Simulation summary

Task: estimate the PBEsol with the coupling to phonons result for Li1 Sn3 (Pm-3m, cubic).
Answer: Sommerfeld coefficient γ 9.23 mJ/(mol K²)

Q: What does PBEsol with the coupling to phonons give for Ac4 Bi3 Po1 (I4/mmm, tetragonal)?
A: The Sommerfeld coefficient γ is 6.74 mJ/(mol K²).

Q: What does PBEsol with the coupling to phonons give for trigonal barium silicide?
A: The Sommerfeld coefficient γ is 3.38 mJ/(mol K²).

Q: What does PBEsol with the coupling to phonons give for ThBi (Fm-3m)?
A: The Sommerfeld coefficient γ is 5.70 mJ/(mol K²).

Task: estimate the PBEsol with the coupling to phonons result for Cd1 Mg1 Sr6 (P4/mmm, tetragonal).
Answer: Sommerfeld coefficient γ 17.29 mJ/(mol K²)

Q: What does PBEsol with the coupling to phonons give for Co1 Hf6 In2 (P-62m, hexagonal)?
A: The Sommerfeld coefficient γ is 55.66 mJ/(mol K²).

Task: estimate the PBEsol with the coupling to phonons result for Pd2 Sb1 Zn1 (Fm-3m, cubic).
Answer: Sommerfeld coefficient γ 4.98 mJ/(mol K²)

Q: What does PBEsol with the coupling to phonons give for P1 Pt1 Sr1 (P63/mmc, hexagonal)?
A: The Sommerfeld coefficient γ is 6.04 mJ/(mol K²).